Computed values

At the PET-OMAD-S+D3(BJ) (machine-learned potential) level, Ga$_{4}$S$_{4}$TeSe (Imm2) shows a κ$_{l}$,avg (300 K) of 1.920 W/m-K and a κ$_{l}$,avg (300 K, no isotope scattering) of 1.941 W/m-K.
According to r²SCAN, SrZrN$_{2}$ (R-3m) has a volume of 15 Å³ per atom.
According to r²SCAN, Cs$_{3}$KLi$_{2}$P$_{2}$ (Pm) (shear strain of +2.25% between the [001] and [010] directions) has a static relative permittivity of 15.
At the PBEsol+SOC level, Cr$_{2}$InGaO$_{6}$ (Pm) (in the unit cell of Mo$_{2}$InGaO$_{6}$) shows a magnetic moment of 0.6 μ_B/atom.
According to r²SCAN, MgTaRu$_{2}$ (Fm-3m) has an electronic density of states near the Fermi level (within about 0.2 eV) of 0.718 states/eV per atom, an average Fermi velocity of 4.224 10⁵ m/s, a G$_{Hill}$ of 97.23 GPa, a Hill-averaged Young's modulus of 253.5 GPa, an elastic tensor component C$_{11}$ of 350.6 GPa and an elastic tensor component C$_{12}$ of 147.0 GPa.
At the LDA level, BaMg2SbBi (P3m1) (on the lattice of SrMg2SbBi) shows a calculated bandgap of 0.6 eV.
According to GGA-PBEsol, AuBO2 (Cc) (on the lattice of AgBO2) (remark: without LO-TO splitting) has a highest phonon wavenumber at q = 0 (without LO–TO splitting) of 1332 1/cm.
According to PET-OMat-S (machine-learned potential), WRh2Ni (I4/mmm) has a K$_{0}$ of 270 GPa.
According to r²SCAN, BaSr$_{2}$CaSe$_{4}$ (Cmmm) (+0.75% (010) biaxial strain) (remark: without LO-TO splitting) has a highest phonon wavenumber at q = 0 (without LO–TO splitting) of 191 1/cm.
At the GGA-PBEsol level, BaMgSe$_{2}$ (R3m) shows a hole effective mass (harmonic mean over directions) of 0.318 m₀, a G$_{Hill}$ of 24.48 GPa, a Hill-averaged Young's modulus of 62.90 GPa, an elastic tensor component C$_{11}$ of 73.44 GPa and an elastic tensor component C$_{12}$ of 36.84 GPa.
According to HISS, Al$_{4}$NAs$_{2}$P (P3m1) has a conduction-band effective mass of 0.21 m₀.
According to LDA+SOC, RhAg4 (I4/m) (+2.4% uniaxial strain along [001]) has a calculated bandgap of 0.0 eV.